| crystal | symmetry | system | method | result |
|---|---|---|---|---|
| LiGdYbS3 | C2/m | - | r2SCAN meta-GGA | calculated electronic band gap 0.00 eV |
| La2Mg6Ag | C2/m | - | r2SCAN meta-GGA | ε_2 at 0.5 eV excluding the intraband (Drude) term 68; ε_2 at 0.75 eV excluding the intraband (Drude) term 55; ε_2 at 1 eV excluding the intraband (Drude) term 37; ε_2 at 1.25 eV excluding the intraband (Drude) term 31; ε_2 at 1.5 eV excluding the intraband (Drude) term 27; ε_2 at 2 eV excluding the intraband (Drude) term 18 |
| Hf3GeN | Cmcm | - | r2SCAN meta-GGA | Hf–N nearest-neighbor distance 2.22 Å; Hf–Ge nearest-neighbor distance 2.70 Å |
| K2EuNb2O7 | I4/mmm | - | r2SCAN meta-GGA | Nb–O nearest-neighbor distance 1.85 Å; Eu–O nearest-neighbor distance 2.73 Å; K–O nearest-neighbor distance 2.73 Å |
| NpO2Cl | P21/m | - | r2SCAN+rVV10 | net magnetization 0.00 μB/atom |
| SrPa2S6 | P-31m | - | r2SCAN+rVV10 | mean atomic volume 28.4 Å³/atom |
| La2CoPd3Ge4 | P4mm | - | r2SCAN meta-GGA | Fermi-level density of states 0.61 per eV per atom |
| LaRh3Sb | Cmcm | 121Sb Mössbauer spectrum | r2SCAN meta-GGA | chemical isomer shift of antimony with respect to InSb 2.08 mm/s; e²qQ for Sb -8.32 mm/s; electric field gradient V_zz at Sb 19.0 ×10²¹ V/m²; quadrupole asymmetry parameter for antimony 0.23 |